Computed values

Hf3Mn2S8 [C2/m], at 600 K
functional: r2SCAN
frequency below which heat is carried (50%): 35 cm-1
frequency below which heat is carried (90%): 104 cm-1

AgCrP2Se6 [C2], at 300 K
functional: r²SCAN+rVV10
frequency below which heat is carried (50%): 22 cm-1
frequency below which heat is carried (90%): 77 cm-1

CaF7P [P-1], at 300 K
functional: r2SCAN
frequency below which heat is carried (50%): 55 cm-1
frequency below which heat is carried (90%): 312 cm-1

CaCoOS [P6_3mc], at 300 K
functional: r2SCAN
frequency below which heat is carried (50%): 79 cm-1
frequency below which heat is carried (90%): 177 cm-1